DFT results

crystal  symmetry  case  functional  remark  E_form [eV]
AlIn₅N₆  P3m1, #156  neutral point defect V(N) (site 5 of 6), 36-atom cell, chemical potentials of the pure elements  PW91  doubtful: it includes the strain energy of another functional's geometry  1.64
Au₂Y₃  P4/mbm, #127  neutral point defect V(Au), 30-atom supercell, Au-rich conditions  PBEsol  -  2.48
Si₂CGe  P3m1, #156  neutral point defect V(Ge) (site 2 of 2), 32-atom cell, chemical potentials of the pure elements  BLYP  doubtful: it includes the strain energy of another functional's geometry  -3.14
NbTa₃C₄  I4/mmm, #139  neutral point defect V(Ta) (site 2 of 2), 32-atom cell, chemical potentials of the pure elements  PBEsol  doubtful  4.82
CGeSi₁₄  P4̄m2, #115  neutral point defect Oᵢ, 32-atom cell, chemical potentials of the pure elements  PBE  doubtful: it includes the strain energy of another functional's geometry  -2.60
vacancy-ordered double perovskite cesium hexabromostannate(IV)  Fm3̄m, #225  neutral point defect V(Sn), 36-atom cell, chemical potentials of the pure elements  PET-OMat-S (machine-learned potential)  -  6.40
AlGaO₃  Cm, #8  neutral point defect Oᵢ, 30-atom cell, chemical potentials of the pure elements  PBE  doubtful: it includes the strain energy of another functional's geometry  2.39
CdPbSeTe  R3m, #160  neutral point defect V(Pb), biaxially strained by +3% in the (0001) plane (ordered-cell indices), supercell of 28 atoms, chemical potentials of the pure elements  PBE  doubtful: it includes the strain energy of another functional's geometry  1.48
InAlPSb  R3m  neutral P vacancy, 28-atom cell, from the pure elements  r2SCAN  -  3.23
alpha-beryllium dibromide  -  neutral point defect Beᵢ, 30-atom supercell, Be-rich conditions  r2SCAN+D3(BJ)  -  2.64
Zn₂Cd₃MgS₆  P1, #1  neutral point defect V(Cd) (site 3 of 3), 24-atom cell, chemical potentials of the pure elements  PBE+D3(BJ)  doubtful: it includes the strain energy of another functional's geometry  4.21
AuPd  R3̄m, #166  neutral point defect V(Pd), 32-atom supercell, Pd-rich conditions  r2SCAN  doubtful  1.21